{"compound": "Hf6ZrTi", "space_group": "Amm2", "method": "r2SCAN meta-GGA", "avg. Bader vol. (Hf) [Å^3]": 23.3, "avg. Bader vol. (Zr) [Å^3]": 19.9, "avg. Bader vol. (Ti) [Å^3]": 15.8}